In3GaB4As6Sb2 (P1) by DFT-PBEsol -> R at 589 nm 42.73 %, n at 589 nm 4.372, extinction coefficient at 589 nm 1.296, n at 193 nm 1.141, extinction coefficient at 193 nm 2.559